Calculated properties

crystal	space group	system	theory	remark	isotropic hyperfine parameter a for zirconium-91 [MHz]
baddeleyite (zirconia)	-	S(O), charge -1, spin 1/2, on the O site with 3 Zr at a mean 2.09 Å, about C1 symmetry, nucleus: Zr with 7 O at 2.03 to 2.32 Å, 4.0 Å from the atom with the most spin	DFT-HSE06	hardly checked against measurements for such a metal; much of the isotropic part may be the PAW potential's error; the isotropic part is numerically unsure by about 3 MHz; the orbital term is left out, and may be large; the isotropic part lacks core polarization	3.65
HZO (HfZrO4)	Pc, no. 7	Ta(Hf)–V(O) center, polar orthorhombic phase, Hf and Zr in alternate (001) planes, charge -2, spin 1/2, on the O site with 1 Hf and 2 Zr at a mean 2.11 Å, about C1 symmetry, nucleus: Zr with 6 O at 2.03 to 2.31 Å, 3.06 Å from the atom with the most spin	DD-PBE0 on HSE06 geometries	hardly checked against measurements for such a metal; the isotropic part is numerically unsure by about 3 MHz; the isotropic part lacks core polarization	-20.9